DFT results

initial TS of W–N bond breaking in WO₂(OH)–NHWO₂OH (cluster model of oxidised WN_x surface) by HCl in aqueous solution, 3 further explicit waters, etchant at 1 mol/L, its parts already together, a path on which the metal first binds the new group; at this point: W-Cl forms by ωB97M-V/SMD//B3LYP-D4 => Wiberg bond index of the W–N bond to the leaving group 0.51, central W atomic charge (IAO) 2.04 e, charge of the departing N atom in the intrinsic atomic orbital basis -0.93 e, Wiberg bond order (WBO) of the forming tungsten–chlorine bond 0.05